Simulation summary

gas-phase dissociative ionization e⁻ + GaBr3(OMe2) → GaBr2(OMe2) + Br⁺ + 2 e⁻ by PBE0-D3(BJ)//ωB97X-D3(BJ) (remark: not checked against measurements) → thermochemical threshold energy at 0 K 15.47 eV
adsorbate-free anatase TiO$_{2}$(101), ordered monolayer of the amine C18H39N (R-NH2 → RNH2*, R = octadecyl), coverage 2.58 molecules nm⁻², 1 per surface cell by BEEF-vdW on rev-vdW-DF2 geometries (remark: this kind of calculation missed its lab check; such changes were mostly too negative) → change in work function on coating (the step in the vacuum level, with no band bending) -1.80 eV
Ge-substituted 3C-SiC (F-43m, 0.926% of the Si sublattice, dopant concentration 4.5×10²⁰ cm⁻³), without spin-orbit coupling, periodic arrangement of neutral dopant atoms, undoped bulk r2SCAN cell dimensions by TASK on r²SCAN geometries (remark: not checked against measurements) → number of free carriers per dopant in the host's bands 0.00
Ni substituting for W at the Σ7 (321)[-111] symmetric tilt grain boundary in bcc W, one Ni atom per 0.38 nm² of GB area, tension normal to the GB at 0 K, lateral lattice parameters fixed, 60-site bicrystal, minimum width 5.5 Å, GB spacing 13 Å by PBEsol (remark: not checked against measurements; too small to tell from the scatter between runs) → change in the ideal tensile strength from the clean boundary's -0.1 %
InGaZnO4 (space group P2/m), Sc on Ga's site, with its cations ordered, in its lowest form at each charge by DD-r²SCAN (remark: not checked against measurements) → relaxation volume (charge 0) 6.3 Å³, slope of the formation energy with tensile biaxial strain in the (001) plane (charge 0) -46 meV/%, slope of the formation energy with tensile strain under uniaxial stress along [100] (charge 0) -2 meV/%
a free-standing (11-20) film of 10 cation layers cut from wurtzite (P63mc) ZnO, in-plane lattice relaxed, with areas as cut, bare by r²SCAN+rVV10 (remark: this method missed its lab check) → change from the bulk in the spacing between cation layers 1 and 2 (counted from the surface, mean of both faces) -18.0 %, change from the bulk in the spacing between cation layers 2 and 3 (counted from the surface, mean of both faces) 4.2 %, change from the bulk in the spacing between cation layers 3 and 4 (counted from the surface, mean of both faces) -2.3 %, change from the bulk in the spacing between cation layers 4 and 5 (counted from the surface, mean of both faces) 0.6 %, change from the bulk in the spacing between cation layers 5 and 6 (counted from the surface, mean of both faces) -1.2 %
polar orthorhombic (Pca21) ZrO$_{2}$ with Ba on 3.12% of the cation sites and compensating vacancies on 1.56% of the O sites, (111)-oriented film at -3% biaxial strain, single Zr$_{31}$BaO$_{63}$ special quasirandom structure by PBEsol (remark: not checked against measurements) → lattice constant a 5.208 Å, lattice constant b 5.002 Å, lattice constant c 5.044 Å
rutile TiO2 with 1 Al for Ti and 1 interstitial H in 8 formula units, lowest arrangement found, (110) film at -2% biaxial strain, space group P1, the ideal rutile cell's axes a ≤ b by PBEsol (remark: not checked against measurements) → lattice constant a 4.494 Å, lattice constant b 4.654 Å, lattice constant c 2.876 Å, volume per formula unit 30.04 Å³, largest deviation of a cell angle from 90° 2.8 degrees
amorphous Ga$_{2}$O$_{3}$ containing an H_i defect, realization no. 3 of the 180-atom cell by HSE06 (relaxed in HSE06) (remark: a learned potential made the glass; the activation energy is too high, to judge by measurements) → long-range migration barrier from the deepest site (charge +1) 1.33 eV
Rh(111) surface, no adsorbates or surface termination groups, reaction GeH4 → GeH3* + H* (dissociative adsorption), 0.99 nm² surface cell by r²SCAN+rVV10 (remark: not checked against measurements; other bonds change too; r2SCAN+rVV10's magnetism here may be an artefact) → reaction energy (from the separated reactants to the product) -3.99 eV
tetragonal PbZr$_{0.5}$Ti$_{0.5}$O$_{3}$(001) film (space group P4mm) between two short-circuited SrO-terminated SrIrO$_{3}$(001) electrodes, 17 cation planes thick, ending in (Zr,Ti)O2, ordered alloy, cubic perovskite SrIrO3 strained to fit the film, abrupt single-domain model, at the interface that the polarization points toward by r²SCAN+rVV10 (remark: not checked against measurements) → areal density of contacts from the film's Ti to the electrode's O 3.1 per nm², shortest length of contacts from the film's Ti to the electrode's O 1.79 Å, mean length of contacts from the film's Ti to the electrode's O 1.79 Å, areal density of contacts from the film's Zr to the electrode's O 3.1 per nm², shortest length of contacts from the film's Zr to the electrode's O 1.96 Å, mean length of contacts from the film's Zr to the electrode's O 1.96 Å
the gas-phase dissociative ionization e⁻ + SnMe2F2 → SnMe2F⁺ + F + 2 e⁻ by CCSD(T)//ωB97X-D3(BJ) (remark: not checked against measurements) → thermochemical threshold energy at 0 K 12.37 eV